Computed values

InIrO (P-1) was studied in r2SCAN, where its formation energy equals -1.00 eV/atom. Within r2SCAN, Zr2TiO6 (C2/c) is found to have a volume of 13.4 Å³/atom. Ba2Au (P4/nmm) was studied in r2SCAN, where its density equals 5.39 g/cm³, its cohesive energy equals 3.03 eV/atom and its states at Fermi level equals 0.669 per eV per atom. Within r2SCAN, Sc4ZrN2 (P3m1) (remark: the magnetic order is undecided) is found to have a largest atomic moment of 0.13 μB, a magnetisation of 0.02 T, a size of the spin polarisation at Fermi level of 10 % and a lead of parallel spins over the best other order of 0.0 meV per magnetic atom. ZrTcBN (Cmcm) was studied in r2SCAN, where its formation energy equals -1.16 eV/atom. Within r2SCAN, Ti3Ni4Bi4 (I-42m) is found to have a magnetic moment of 0.00 μB/atom. Within r2SCAN, Co4As11Te (Cm) is found to have a magnetic moment of 0.06 μB/atom. RbInGeCl6 (P3) (no spin) was studied in r2SCAN, where its formation energy equals -1.42 eV/atom. Within r2SCAN, Sr8Co3Ga4CrAs4O12 (P-42m) is found to have a magnetic moment of 0.00 μB/atom. SiBCP (R3m) was studied in HSE06, where its theoretical band gap equals 1.48 eV. RbCuFe2Se4 (P31) was studied in HSEsol, where its theoretical band gap equals 1.63 eV. Na15Sn4ReO18F2 (P2) was studied in r2SCAN+rVV10, where its density equals 4.61 g/cm³, its energy above competing phases equals 35 meV/atom and its cohesive energy equals 4.33 eV/atom. VFe (Pm-3m) was studied in r2SCAN, where its density equals 7.01 g/cm³, its cohesive energy equals 4.71 eV/atom and its states at Fermi level equals 0.804 per eV per atom. Within r2SCAN+rVV10, TiP3N6 (Pca21) is found to have a density of 3.29 g/cm³, an energy above competing phases of -25 meV/atom and a cohesive energy of 5.26 eV/atom. Ti3MoFe8 (R3m) was studied in r2SCAN, where its gain of a spin spiral over the lowest collinear order equals 0.0 meV per magnetic atom, its twist of the spin spiral equals 0 ° per nm and its angle from collinear of the spiral's nearest spins that turn equals 0.00 °. LaPtPO (I4/mmm) was studied in r2SCAN+rVV10, where its formation energy equals -2.14 eV/atom.